PBEsol gives a neutral In vacancy (site 5 of 5) in In5NP2As2 (Cm) (30-atom cell, from the pure elements) a defect formation enthalpy ΔH<sub>f</sub> of 3.44 eV.

PBEsol gives InAl2GaAs3Sb (Cm) a highest phonon frequency at q = 0 for the cell used in the calculation of 346.9 cm^-1 and an excess enthalpy over a mechanical mixture of Cm InGa<sub>3</sub>As<sub>3</sub>Sb and Cm InAl<sub>3</sub>As<sub>3</sub>Sb of 4.961 meV per atom.

PBEsol predicts that the (010) surface of WTa2 (Fmmm) (6.9 Å film) has a surface formation energy of 2.95 J/m^2.

LDA gives the ordered CdS<sub>0.5</sub>Se<sub>0.5</sub>(100) surface (Pmn2<sub>1</sub>, No. 31) (8.3-Å-thick slab) a mean NN distance of 2.479 Å, a slab thickness between the outermost nuclei of 6.848 Å and a smallest interatomic separation of 2.425 Å.